Calculated properties

Mg4Zr4ZnCd (Cmmm) was studied in TPSS (remark: doubtful: it includes the strain energy of another functional's geometry), where its formation enthalpy equals -0.1 eV atom⁻¹.